Simulation summary

Q: What does r²SCAN on r²SCAN+rVV10 geometries give for an O atom (in CH3O3S; bonded to S; accepting an H bond from O) of the adsorbed product of the step OH* + MeSO3H → O3SMe* + H2O on hydroxylated monoclinic HfO2(-111), with 2.3 terminal OH and 2.3 bridging OH per nm² (coverage 0.76 per nm²) (remark: the product may have lower forms)?
A: The Bader charge of O (ground state) is -1.35 e, the Bader charge of O (with the core hole, counting its charge) is -0.75 e and the adsorbate's gain of Bader electrons with the core hole (which overstates the charge transfer) is 0.14.

Q: What does HSE06 give for Se on O's site in ZrO2 in P42/nmc (remark: this charge state isn't settled)?
A: The distance from the Se atom to its nearest neighbour, O (charge +6) is 1.72 Å, the displacement of the Se atom from the lattice site (charge +6) is 1.95 Å, the distance from the Se atom to its nearest neighbour, O (charge +2) is 1.83 Å, the displacement of the Se atom from the lattice site (charge +2) is 0.42 Å, the distance from the Se atom to its nearest neighbour, Zr (charge 0) is 2.47 Å and the displacement of the Se atom from the lattice site (charge 0) is 0.34 Å.

Task: estimate the ωB97X-D3(BJ) result for the gas-phase reaction MoO2Br2 + Si(OH)(CH3)(OSiH3)2 → MoO(OSi(CH3)(OSiH3)2)(OH)Br2 (second reactant: a molecular model of a silanol beside a methyl; surface modeled: a low-k organosilicate).
Answer: Hirshfeld charge on the Mo in the first reactant 0.83 e, H-O distance (reacting bond in the second reactant) 0.96 Å and H-O Mayer bond order (reacting bond in the second reactant) 0.93

Q: What does PBEsol give for randomly placed Si atoms on Ti sites in TiSi2 in Fddd (11.9 per 100 lattice sites, or 36% of the Ti sites) (remark: the lattice partly rebuilt itself on relaxing; a cell changed shape, which a film might not allow; not fully relaxed)?
A: The typical distance from Ti to the nearest Ti is 3.17 Å, the typical distance from Ti to the nearest Si is 2.54 Å and the typical distance from Si to the nearest Si is 2.45 Å.